compound & space group & theory & result \\
\hline
Ga19Sb15P4 & R3 & DFT (r2SCAN) & calculated smallest direct gap 0.61 eV \\
CoNi3Si8 & Pm-3m & r²SCAN with the coupling to phonons & Sommerfeld constant from r2SCAN with any spin-orbit coupling correction included 4.40 mJ/(mol K²) \\
Gd2CdO4 & Fd-3m & hybrid DFT (HSE06) & calculated energy band gap 3.77 eV \\
Li3GeSb3Te7 & R3 & DFT (r2SCAN) & formation energy -0.44 eV atom⁻¹ \\
CuGaSi2As4 & I-4 & hybrid DFT (HSE06) & calculated energy band gap 1.10 eV \\
ScThS3 & Cmcm & r²SCAN, from the optical spectrum & conduction-electron plasma energy 2.19 eV \\
CaMn4O5 & I4/m & r²SCAN+U & maximum on-site magnetic moment 4.20 μ_B; μ_0M 0.00 T; energy change from FM to the most stable non-FM ordering -50 meV per magnetic atom \\
LiZr4S7 & P-3m1 & r²SCAN+rVV10 & bulk modulus B 49 GPa \\